DFT results

monoclinic Ag2 Ca1 Cl4 in C2/m was studied in r2SCAN+D3(BJ) (remark: doubtful), where its hole effective mass (harmonic mean over directions) equals 1.340 mₑ.